DFT results

We ran transition-state theory on r2SCAN+rVV10 on the reaction Ru(PhEt)(Et-chd) → C16H21Ru* + H* (by C-H scission; Ru(PhEt)(Et-chd) = (1-ethyl-1,4-cyclohexadiene)(ethylbenzene)ruthenium) on W (110), bare (1.13 nm² cell, gas at 10 Pa) (remark: this method missed its lab check on sticking probabilities; crowded by its periodic images; the adsorbed molecule has a nearly broken bond) and found that its log₁₀ of the net reaction rate per surface site (s⁻¹) at 150 °C, side reactions ignored is 4.2, its log₁₀ of the net reaction rate per surface site (s⁻¹) at 250 °C, side reactions ignored is 4.1, its log₁₀ of the net reaction rate per surface site (s⁻¹) at 350 °C, side reactions ignored is 4.1 and its log₁₀ of the net reaction rate per surface site (s⁻¹) at 450 °C, side reactions ignored is 4.0.

We ran transition-state theory on r2SCAN+rVV10 on the reaction [C5H13O2Si]* + Mo(CO)6 → [C5H13O2Si]Mo(CO)5* + CO at a full inhibitor layer of trimethoxy(propyl)silane (bound by Si(nPr)(OMe)3 → SiC5H13O2* + CH2O* + ½ H2; 2.0 per nm²) on Mo (110), bare (1.54 nm² cell, gas at 10 Pa) (remark: not checked against measurements; from a constrained structure, not a true saddle; the top may be a constrained point on the way into the layer; with estimated vibrations) and found that its log₁₀ of the net reaction rate per surface site (s⁻¹) at 150 °C, side reactions ignored is -4.5, its log₁₀ of the net reaction rate per surface site (s⁻¹) at 250 °C, side reactions ignored is -4.2 and its log₁₀ of the net reaction rate per surface site (s⁻¹) at 350 °C, side reactions ignored is -4.8.

When the reaction MoO2Cl2 → MoOCl2* + O* at a full inhibitor layer of acetic acid (bound by AcOH → C2H3O2* + ½ H2; 7.6 per nm²), less one molecule per cell, on Ru (0001), bare (1.57 nm² cell, gas at 10 Pa) is calculated with transition-state theory on r2SCAN+rVV10 (remark: not checked against measurements; an unconfirmed saddle; the adsorbed precursor is ionized, so this holds only at about one per cell; the product can fall back, so it assumes a further step that takes 1 s; with estimated vibrations), the log₁₀ of the net reaction rate per surface site (s⁻¹) at 250 °C, side reactions ignored is -9.4, the log₁₀ of the net reaction rate per surface site (s⁻¹) at 400 °C, side reactions ignored is -10.3 and the log₁₀ of the net reaction rate per surface site (s⁻¹) at 550 °C, side reactions ignored is -10.9.

We ran transition-state theory on r2SCAN+rVV10 on the reaction BuSH → SBu* + H* (by S-H scission; BuSH = butanethiol) on bare Pt(111) (1.07 nm² cell, gas at 10 Pa) (remark: this method missed its lab check on sticking probabilities; its electronic state is in doubt) and found that its log₁₀ of the net reaction rate per surface site (s⁻¹) at 150 °C, side reactions ignored is 4.4, its log₁₀ of the net reaction rate per surface site (s⁻¹) at 250 °C, side reactions ignored is 4.4, its log₁₀ of the net reaction rate per surface site (s⁻¹) at 350 °C, side reactions ignored is 4.3 and its log₁₀ of the net reaction rate per surface site (s⁻¹) at 450 °C, side reactions ignored is 4.3.

We ran transition-state theory on HSE06-D3(BJ)//r2SCAN+rVV10 on the reaction O-H* + HfCp(NMe2)3 → O-Hf(C5H5)(NMe2)2* + HNMe2 (HfCp(NMe2)3 = (cyclopentadienyl)tris(dimethylamido)hafnium) at a full inhibitor layer of trimethoxy(propyl)silane (bound by Si(nPr)(OMe)3 + H* → SiC5H13O2* + CH4O; 2.8 per nm²) on amorphous SiO2 with 4.1 OH per nm² (1.45 nm² cell, gas at 10 Pa) (remark: not checked against measurements; a higher saddle may lie on the way; a spectator ligand has slipped on or left its metal; no saddle was found; one patch of a glass that a learned potential made; the products lie above the transition state; the slab has a lower form; with estimated vibrations) and found that its log₁₀ of the net reaction rate per surface site (s⁻¹) at 150 °C, side reactions ignored is -36.1, its log₁₀ of the net reaction rate per surface site (s⁻¹) at 250 °C, side reactions ignored is -30.0 and its log₁₀ of the net reaction rate per surface site (s⁻¹) at 350 °C, side reactions ignored is -25.8.

We ran transition-state theory on optB88-vdW//r2SCAN+rVV10 on the reaction [C5H4N]* + RuCp2 → C5H5* + [C5H4N]Ru(C5H5)* (RuCp2 = bis(cyclopentadienyl)ruthenium) at a full inhibitor layer of pyridine (bound by pyridine → C5H4N* + ½ H2; 4.5 per nm²) on clean TiN(100) (1.78 nm² cell, gas at 10 Pa) (remark: not checked against measurements; from a constrained structure, not a true saddle; the final products' energy is unknown; with estimated vibrations) and found that its log₁₀ of the net reaction rate per surface site (s⁻¹) at 150 °C, side reactions ignored is -64.1, its log₁₀ of the net reaction rate per surface site (s⁻¹) at 250 °C, side reactions ignored is -51.8 and its log₁₀ of the net reaction rate per surface site (s⁻¹) at 350 °C, side reactions ignored is -43.4.

We ran transition-state theory on ωB97M-V//r2SCAN+rVV10 on the reaction O-[C3H9Si]* + AlMe2(OiPr) → O-AlMe(OiPr)* + [C3H9Si]Me (AlMe2(OiPr) = isopropoxodimethylaluminium) at a full inhibitor layer of (dimethylamino)trimethylsilane (bound by SiMe3(NMe2) + H* → SiC3H9* + C2H7N; 2.7 per nm²) on amorphous Al2O3 surface with an OH density of 7.2 nm⁻² (1.11 nm² cell, gas at 10 Pa) (remark: not checked against measurements; one patch of a glass that a learned potential made; the slab has a lower form; with estimated vibrations) and found that its log₁₀ of the net reaction rate per surface site (s⁻¹) at 150 °C, side reactions ignored is -7.8, its log₁₀ of the net reaction rate per surface site (s⁻¹) at 250 °C, side reactions ignored is -7.5 and its log₁₀ of the net reaction rate per surface site (s⁻¹) at 350 °C, side reactions ignored is -7.2.

We ran transition-state theory on optB88-vdW//r2SCAN+rVV10 on the reaction Hf(NMe2)4 → Hf(NMe2)3* + NMe2* (Hf(NMe2)4 = tetrakis(dimethylamido)hafnium) at a full inhibitor layer of acetylacetone (enol) (bound by Hacac → C5H7O2* + ½ H2; 2.7 per nm²), less one molecule per cell, on Co (0001), bare (1.47 nm² cell, gas at 10 Pa) (remark: not checked against measurements; an unconfirmed saddle; the inhibitors move aside, over an unknown barrier; the product can fall back, so it assumes a further step that takes 1 s; with estimated vibrations) and found that its log₁₀ of the net reaction rate per surface site (s⁻¹) at 150 °C, side reactions ignored is -8.1, its log₁₀ of the net reaction rate per surface site (s⁻¹) at 250 °C, side reactions ignored is -10.1 and its log₁₀ of the net reaction rate per surface site (s⁻¹) at 350 °C, side reactions ignored is -11.4.

We ran transition-state theory on r2SCAN+rVV10 on the reaction RuO4 → RuO3* + O* at a full inhibitor layer of ethanethiol (bound by EtSH → C2H5S* + ½ H2; 6.1 per nm²), less one molecule per cell, on Cu (111), bare (1.48 nm² cell, gas at 10 Pa) (remark: not checked against measurements; from a constrained structure, not a true saddle; the product can fall back, so it assumes a further step that takes 1 s; with estimated vibrations) and found that its log₁₀ of the net reaction rate per surface site (s⁻¹) at 150 °C, side reactions ignored is -6.0, its log₁₀ of the net reaction rate per surface site (s⁻¹) at 250 °C, side reactions ignored is -4.7 and its log₁₀ of the net reaction rate per surface site (s⁻¹) at 350 °C, side reactions ignored is -3.8.

When the reaction O-[C4H12NSi]* + HfCl4 → O-HfCl3* + [C4H12NSi]Cl* at a full inhibitor layer of bis(dimethylamino)dimethylsilane (bound by SiMe2(NMe2)2 + H* → SiC4H12N* + C2H7N; 2.0 per nm²) on amorphous TiO2 surface with an OH density of 4.1 nm⁻² (1.46 nm² cell, gas at 10 Pa) is calculated with transition-state theory on r2SCAN+rVV10 (remark: not checked against measurements; one patch of a glass that a learned potential made; the product can fall back, so it assumes a further step that takes 1 s; with estimated vibrations), the log₁₀ of the net reaction rate per surface site (s⁻¹) at 150 °C, side reactions ignored is -5.6, the log₁₀ of the net reaction rate per surface site (s⁻¹) at 250 °C, side reactions ignored is -5.9 and the log₁₀ of the net reaction rate per surface site (s⁻¹) at 350 °C, side reactions ignored is -7.2.

We ran transition-state theory on optB88-vdW//r2SCAN+rVV10 on the reaction Mo(CO)6 → MoC6O6(NH2)* (in which the surface's Si-N bond parts, with what it took from the surface in brackets) at a full inhibitor layer of 1,2,4-triazole (bound by triazole + NH2* → C2H2N3* + NH3; 3.4 per nm²) on a-Si3N4 surface bearing 4.3 NH2 groups and 4.3 NH groups per nm² (1.16 nm² cell, gas at 10 Pa) (remark: not checked against measurements; its edge-sharing tetrahedra may be unusually reactive; one patch of a glass that a learned potential made; the slab has a lower form; with estimated vibrations) and found that its log₁₀ of the net reaction rate per surface site (s⁻¹) at 150 °C, side reactions ignored is -15.5, its log₁₀ of the net reaction rate per surface site (s⁻¹) at 250 °C, side reactions ignored is -12.6 and its log₁₀ of the net reaction rate per surface site (s⁻¹) at 350 °C, side reactions ignored is -10.8.

We ran transition-state theory on ωB97M-V//r2SCAN+rVV10 on the reaction SiMe2(NMe2)2 → SiMe2(NMe2)* + NMe2* (SiMe2(NMe2)2 = bis(dimethylamino)dimethylsilane) on model native oxide of W: a-WO3, 4.1 OH nm⁻² (1.46 nm² cell, gas at 10 Pa) (remark: r2SCAN+rVV10 missed its lab check on sticking probabilities; one patch of a glass that a learned potential made; the product can fall back, so it assumes a further step that takes 1 s; with estimated vibrations) and found that its log₁₀ of the net reaction rate per surface site (s⁻¹) at 150 °C, side reactions ignored is 0.0, its log₁₀ of the net reaction rate per surface site (s⁻¹) at 250 °C, side reactions ignored is -3.2, its log₁₀ of the net reaction rate per surface site (s⁻¹) at 350 °C, side reactions ignored is -5.3 and its log₁₀ of the net reaction rate per surface site (s⁻¹) at 450 °C, side reactions ignored is -6.9.

When the reaction Hf(NMe2)4 → HfC8H24N4(H)* (in which the surface's O-H bond parts, with what it took from the surface in brackets; Hf(NMe2)4 = tetrakis(dimethylamido)hafnium) at a full inhibitor layer of butylphosphonic acid (bound by BuPO3H2 + OH* → PC4H10O3* + H2O; 3.3 per nm²), less one molecule per cell, on amorphous HfO2 surface with an OH density of 6.7 nm⁻² (1.19 nm² cell, gas at 10 Pa) is calculated with transition-state theory on optB88-vdW//r2SCAN+rVV10 (remark: not checked against measurements; from a constrained structure, not a true saddle; one patch of a glass that a learned potential made; the product can fall back, so it assumes a further step that takes 1 s; with estimated vibrations), the log₁₀ of the net reaction rate per surface site (s⁻¹) at 150 °C, side reactions ignored is -0.1, the log₁₀ of the net reaction rate per surface site (s⁻¹) at 250 °C, side reactions ignored is -3.8 and the log₁₀ of the net reaction rate per surface site (s⁻¹) at 350 °C, side reactions ignored is -6.5.

We ran transition-state theory on r2SCAN+rVV10 on the reaction Ru(tmm)(CO)3 → Ru(tmm)(CO)2* + CO (Ru(tmm)(CO)3 = tricarbonyl(trimethylenemethane)ruthenium) at a full inhibitor layer of butanethiol (bound by BuSH + OH* → C4H9S* + H2O; 3.0 per nm²) on hydroxylated m-ZrO2(-111) with 4.5 × 10¹⁴ bridging OH/cm² (1.33 nm² cell, gas at 10 Pa) (remark: not checked against measurements; a spectator ligand has slipped on or left its metal; an unconfirmed saddle; the separated products may be too high; with estimated vibrations) and found that its log₁₀ of the net reaction rate per surface site (s⁻¹) at 150 °C, side reactions ignored is -14.9, its log₁₀ of the net reaction rate per surface site (s⁻¹) at 250 °C, side reactions ignored is -12.0 and its log₁₀ of the net reaction rate per surface site (s⁻¹) at 350 °C, side reactions ignored is -10.1.